Task: estimate the HSE06//r2SCAN+rVV10 result for initially clean anatase TiO2(101) after adsorption of 7.8 HBr/nm² (surface area of 1.16 nm² per cell) (remark: a rebuilt layer, which a real surface needn't reach).
Answer: HOMO level of the slab's upper half relative to vacuum -7.84 eV and lowest unoccupied state in the upper half of the slab, referenced to the vacuum level -5.64 eV

Q: What does RPBE//rev-vdW-DF2 give for Si2Cl6 adsorbed on Si-terminated CoSi2(111) precovered with 2.0 Co(Cp) per nm² (in-plane cell area 1.49 nm²) (remark: the same calculation in rev-vdW-DF2 missed its lab check on clean surfaces)?
A: The chemisorption or physisorption energy (negative if bound) is 0.44 eV.

Q: What does ωB97M-V//r2SCAN+rVV10 give for N2H4 adsorption complex on hydroxylated wz-ZnO(10-10) (3.0 terminal OH/nm², 3.0 bridging OH/nm², 3.0 H2O/nm²) (non-dissociative adsorption, θ = 0.75 nm⁻²) (remark: not checked against measurements)?
A: The E_slab+ads − E_slab − E_ads,free is -0.67 eV.

Task: estimate the PBEsol result for (La,Ce):HfO2, tetragonal P42/nmc, 12.5% La plus 6.25% Ce cation-site substitution with compensating vacancies on 3.12% of O sites (0 GPa, Hf26La4Ce2O62 quasirandom supercell, single configuration) (remark: the same calculation in r2SCAN+rVV10 missed its lab check; the polar phase is strongly distorted; the tetragonal cell is distorted, and is tetragonal only on average).
Answer: energy difference from the polar Pca2_1 phase, E − E(Pca2_1) -6.7 meV per formula unit

Task: estimate the HSE06 result for a defect pair of phosphorus at the silicon position and a vacancy on the oxygen sublattice in low quartz (O2Si) (charge 0, spin 1/2, about C1 symmetry, nucleus: O with 2 Si at 1.61 to 1.64 Å, 1.64 Å from the atom with the most spin, the higher in isotropic coupling's size of 2 such).
Answer: isotropic hyperfine parameter a for ¹⁷O -48.5 MHz, ¹⁷O anisotropic hfi parameter (A∥ − a)/2 -12.6 MHz, nuclear quadrupole coupling constant of ¹⁷O -4.61 MHz, EFG asymmetry parameter η 0.47, Voronoi spin population of the atom 0.076 electrons and s-orbital spin population in the atom's PAW sphere 0.006 electrons

Task: estimate the r2SCAN on r2SCAN+rVV10 geometries result for a surface Mo atom (bonded to 2 O, H and 10 Mo, and to C of the adsorbate; 1.1 Å below the adsorbate-free surface's top heavy atom) beside intact adsorbed MgCp2 on (110) surface of molybdenum with a 2×1 superstructure of oxygen in threefold hollows at half-monolayer coverage (surface coverage 0.89 nm⁻²) (remark: partly dissociated, with a bond stretched by over 18%).
Answer: net Bader charge of the molybdenum atom in the ground state 0.69 e and Bader charge of Mo with the core hole (hole charge included) 0.23 e

Q: What does scalar-relativistic r2SCAN give for an isolated system of one neutral lithium atom and one neutral iron atom (Φ = V/V_C, with V_C the bare-nucleus Coulomb repulsion, lowest electronic state found) (remark: not checked against measurements)?
A: The Coulomb screening factor for atoms 1.3 Å apart is 0.00411, the Coulomb screening factor for atoms 1.4 Å apart is 0.00278, the Coulomb screening factor for atoms 1.5 Å apart is 0.00170, the Coulomb screening factor for atoms 1.6 Å apart is 0.000778, the Coulomb screening factor for atoms 1.8 Å apart is -0.000650 and the Coulomb screening factor for atoms 2 Å apart is -0.00160.

Q: What does HSE06 on r2SCAN+rVV10 geometries give for rock salt GaN with Mg on 12.5% of the cation sites and Si on 12.5% of the cation sites (stress-free, one quasi-random Ga36Mg6Si6N48 cell) (remark: this method missed its lab check)?
A: The calculated band gap (counting any defect levels) is 2.5 eV.

Task: estimate the HSE06 result for a defect pair of magnesium at the gallium position and a vacancy on the oxygen sublattice in monoclinic Ga2O3 (most stable geometry for each charge state) (remark: its two charges lie on unlike sites or axes; not checked against measurements).
Answer: charge-state transition level (+/−) referenced to the VBM 3.03 eV, d(E_T − E_V)/dp, +1/-1 level -23 meV/GPa and pressure derivative of the (+1/-1) level depth below the conduction-band minimum 69 meV/GPa

Q: What does r2SCAN-D4//ωB97X-D3(BJ) give for gaseous AlH2(NH2) (name: amidodihydridoaluminium) (remark: not checked against measurements)?
A: The first adiabatic ionization energy is 9.29 eV.

Task: estimate the HSE06 result for an O vacancy decorated with NH near the interface of amorphous Al2O3 on amorphous InGaZnO4 (z = 2.4 Å into amorphous InGaZnO4, with z = 0 at interface 1) (remark: one site in one model; this method missed its lab check).
Answer: +2/0 CTL referenced to the VBM of amorphous InGaZnO4 1.13 eV

Q: What does r²SCAN give for an In atom (bonded to 5 O; to 6 O without the defect; 2.46 Å from the defect) at an O vacancy (charge +2; the missing O was bonded to 2 In and 1 Ga; nearest metals Ga at 2.4 Å, In at 2.5 Å, In at 2.5 Å, Ga at 3.0 Å and Zn at 3.1 Å) in amorphous InGaZnO4 (remark: not checked against measurements; a learned potential made the glass; without the cell's charged background, about 0.2 eV higher per unit of positive charge; with the core hole its sign may differ)?
A: The ΔE_B(In 1s, initial state) with respect to the pristine-film In average is 0.35 eV and the initial-state ΔBE(In 1s) vs. the same atom without the defect is 0.54 eV.